| Crystal | Symmetry | Theory | Remark | E<sub>form</sub> [eV atom⁻¹] | experiment |
|---|---|---|---|---|---|
| orthorhombic scandium orthotantalate | Cmc2<sub>1</sub>, orthorhombic | PBE | doubtful: it includes the strain energy of another functional's geometry | -3.0 | - |
| cubic gold dioxide | Fd-3m, cubic | WC | - | 0.3 | - |
| cubic trinickel silicide | Pm-3m, cubic | r²SCAN | doubtful: it includes the strain energy of another functional's geometry | -0.4 | formation enthalpy = -149 kJ/mol, or -0.386 eV/atom (298 K) |
| monoclinic HfSnTe2Se2 | C2 | r²SCAN | - | -0.6 | - |
| cubic Tl2InScF6 | Fm-3m | PBE | doubtful: it includes the strain energy of another functional's geometry | -2.7 | - |
| hexagonal germanium carbide | P6<sub>3</sub>/mmc, hexagonal | PBE+D3(BJ) | - | 0.9 | - |
| Zr5Nb3 | Pm | PBEsol | doubtful: it includes the strain energy of another functional's geometry | 0.2 | - |
| tetragonal KYHf<sub>2</sub>O<sub>6</sub> (potassium yttrium hafnium oxide) | P4/mmm, tetragonal | revTPSS | doubtful: it includes the strain energy of another functional's geometry | -3.2 | - |